Simulation summary

| Crystal | Symmetry | System | Theory | Remark | Result |
|---|---|---|---|---|---|
| alpha-GaN | - | antisite N on the Ga sublattice, charge -1, spin 1/2, about Cs symmetry, nucleus: N with 2 N at 1.46 Å, part of the defect and with the most spin | r2SCAN on HSE06 geometries | in a test radical the isotropic part was over 25% off the all-electron value | a_iso(¹⁴N) 66.1 MHz; b(¹⁴N) in A∥ = a + 2b 40.3 MHz |
| β-Si₃N₄ | P6₃/m | substitutional C on the Si site, charge +1, spin 1/2, about Cs symmetry, nucleus: N with 3 Si at 1.73 Å, 2.8 Å from the atom with the most spin, mean of 2 alike | hybrid DFT (HSE06) | - | a_iso(¹⁴N) 1.25 MHz; b(¹⁴N) in A∥ = a + 2b 1.11 MHz; ¹⁴N NQCC -2.31 MHz; asymmetry parameter η 0.09; site spin magnetisation (Voronoi-cell integration) 0.015 electrons; atomic s spin population ρs (PAW sphere) 0.001 electrons |
| wurtzite AlN | P6₃mc | vacancy–H defect pair (V_Al–Hᵢ), charge 0, spin 1, about Cs symmetry, nucleus: N with 3 Al at 1.83 to 1.84 Å, 3.35 Å from the atom with the most spin | PBEsol on HSE06 geometries | - | a_iso(¹⁴N) 8.99 MHz; b(¹⁴N) in A∥ = a + 2b 7.64 MHz; ¹⁴N NQCC 2.23 MHz; site spin magnetisation (Voronoi-cell integration) 0.339 electrons |